Computed values

freestanding (101)-oriented Hf₀.₅Zr₀.₅O₂ thin film 8 cation layers thick, cut from the ferroelectric orthorhombic Pca2_1 phase, polar axis: c, ordering: alternate Hf and Zr planes, adsorbate loading per face: 3 HF per 37 Å² | r2SCAN on r2SCAN+rVV10 geometries (remark: not checked against measurements; includes the effect of the field from its faces' net charge; it may have no barrier to the lower form; only metastable) | excess energy per surface area (mean of both faces, relative to the crystal and free HF at 0 K) -0.735 J/m² | energy relative to the bulk monoclinic (P21/c) phase and free HF at 0 K -156.4 meV per cation